Calculated properties

r2SCAN+rVV10 run on orthorhombic Gd3GaO6(110) with a tetragonal FePt(100) overlayer (remark: this method failed a lab check: work of separation) finished: work of separation = 1.68 J/m²